Computed values

Be$_{2}$MgSe$_{3}$ [No. 36] by the RPA on formation and cohesion (on r2SCAN's orbitals) → energy of formation from the elements within the RPA -1.16 eV atom⁻¹, RPA cohesive energy 3.64 eV atom⁻¹
VMn2B4 [Immm], (015) surface by DFT (r2SCAN) → surface energy per unit area 2.8 J m-2
Ru$_{2}$SrB$_{2}$ [No. 139] by DFT (r2SCAN) → atomic volume 17 A^3/atom
tetragonal scheelite VBiO$_{4}$ by the RPA on formation and cohesion (on r2SCAN's orbitals) → energy of formation from the elements within the RPA -2.00 eV atom⁻¹
VP$_{2}$O$_{7}$ [No. 4] by r2SCAN+U → shear modulus 42 GPa, E 105 GPa
ε-CoSi by DFT (r2SCAN) → atomic volume 11 A^3/atom
As$_{2}$TeSe$_{2}$ [No. 12] by DFT (r2SCAN) → enthalpy of formation -0.1 eV atom⁻¹
Ta$_{3}$O$_{7}$F [No. 65] by DFT (r2SCAN) → net spin moment 0.0 μB/atom
beta′-Mg$_{9}$Si$_{5}$ by DFT (r2SCAN) → enthalpy of formation -0.1 eV atom⁻¹
Co$_{3}$MnGe$_{2}$ [No. 164], (11$\bar{2}$0)-oriented surface by DFT (r2SCAN) → work function 4.5 eV
CrMgBaF$_{7}$ [No. 14], (10$\bar{1}$)-oriented surface by r2SCAN+U → surface energy per unit area 0.6 J m-2
hexagonal delafossite ScCuO$_{2}$ by derived from the RPA on the volume (on r2SCAN's orbitals) → density (RPA) 4.544 g/cm^3